## Cd2InSbO6 in R3
DSH results
calculated band gap: 3.4 eV

## AlNi2Y2 in No. 71
GGA-PBEsol results
formation energy: -0.5 eV per atom

## Cu2Nb2Sr in No. 139, on the lattice of SrNb2Ir2
HSE results
density of states within about 0.2 eV of the Fermi level: 1.232 states/eV per atom

## ordered GaAs0.5Sb0.5 in No. 156, +2.4% uniaxial strain along [11-20], other dimensions held
r²SCAN results
energy relative to the unstrained cell: 4.831 meV/atom
uniaxial stress, positive in tension: 2.488 GPa

## YAlO3 in No. 148
DD-PBE0 results
calculated band gap: 7.2 eV

## ordered Zr0.5Ti0.5TaMo3 in No. 38
SCAN results
remark: doubtful: it includes the strain energy of another functional's geometry
formation energy: 0.0 eV per atom

## Al3PtPd2 in No. 123
r²SCAN+rVV10 results
formation energy: -0.9 eV per atom

## Al2ZnMo in No. 139
r²SCAN results
density: 6.107 g/cm³
mean distance to the nearest neighbour: 2.660 Å
lattice constant a: 3.762 Å
lattice constant c: 8.271 Å
mean distance from the Mo site to its 12 nearest neighbours: 2.750 Å

## ordered Zn0.5Cd0.5SnP1.5As0.5 in No. 1, +2% biaxial strain in the (001) plane
DD-r²SCANH results
calculated smallest direct gap: 0.990 eV

## Cu3Li in No. 221
SevenNet-0 (machine-learned potential) results
lowest optical phonon at the zone centre (negative if imaginary): 170.2 cm⁻¹

## BAlAs2 in No. 25, +3% biaxial strain in the (001) plane
HSE results
volume: 19 Å³ per atom

## In3PAs2 in I4/mmm
GGA-PBEsol results
density of states within about 0.2 eV of the Fermi level: 0.517 states/eV per atom
shear modulus (Hill average): 33.58 GPa
Young's modulus (Hill average): 87.73 GPa
elastic constant C11: 120.5 GPa
elastic constant C12: 74.14 GPa
elastic constant C13: 32.00 GPa

## Zr2N2Se in No. 194, at 8 GPa
LDA results
remark: without LO-TO splitting
highest zone-center phonon: 658 cm⁻¹

## Ga3In2BP6 in No. 25
BEEF-vdW results
hole mass (harmonic mean over directions): 0.247 m_e

## TaLaCa2Se6 in No. 148
PET-OMat-S (machine-learned potential) results
remark: without LO-TO splitting
highest zone-center phonon: 229 cm⁻¹

## Al4In2P5Sb in No. 156
GGA-PBEsol results
remark: doubtful: the gap is so narrow that the bands may be inverted
electron effective mass: 0.36 electron masses